tetragonal OsFeMn2Si8 (I4/mmm, #139) by AM05 (remark: doubtful: it includes the strain energy of another functional's geometry) -> mixing enthalpy with respect to P4/mmm MnFeSi4 and P4/mmm MnOsSi4 12.06 meV atom⁻¹